Simulation summary

Formula; Case; Functional; Remark; Result
α-cristobalite SiO2(101) with 4.9 single silanols per nm²; "band of the C-C stretch of CH bonded to two C and Hf (mixed with the bend of CH bonded to two C and Hf; 2 modes per cell) at the reacting site after the step O-H* + HfCp(NMe2)3 → O-Hf(C5H5)(NMe2)2* + HNMe2, 1.6 nm² cell"; rev-vdW-DF2; the product may have lower forms; average length of the stretching bonds 1.421 Å
β-Si3N4(0001) covered with NH2 (6.0 nm⁻²) and NH (6.0 nm⁻²); band of the antisymmetric N-H stretch of weakly hydrogen-bonded NH2 bonded to Si (one mode per cell) at the reacting site before the step N-H* + B2H6 → N-B2H5* + H2, simulation cell of 1.5 nm²; rev-vdW-DF2; -; average length of the stretching bonds 1.021 Å
bare Ru(0001); "band of the W-F stretch of F bonded to Ru and W (the higher in wavenumber of 2 such; one mode per cell) at the reacting site after the step WF6 → WF5* + F*, 1.0 nm² cell"; r2SCAN+rVV10; the product may have lower forms; "average length of the stretching bonds 2.021 Å; Cartesian interatomic force constant along the bond 7.7 eV/Å²; band composition (share of the assigned motion) 63 %"